Within r2SCAN+rVV10, MoTiB in Cmcm, no. 63 is found to have a shear modulus of 136 GPa and a Young's modulus of 343 GPa.

Al8As7N in F-43m was studied in r2SCAN+rVV10, where its shear modulus equals 48 GPa and its Young's modulus equals 120 GPa.

Within DFT (r2SCAN), Pt15WSe16 in Fmm2 is found to have a shear modulus of 24 GPa and a Young's modulus of 66 GPa.

Within DFT (r2SCAN), Zn$_{2}$Ag$_{4}$La in I4/mmm, no. 139 is found to have a shear modulus of 25 GPa and a Young's modulus of 67 GPa.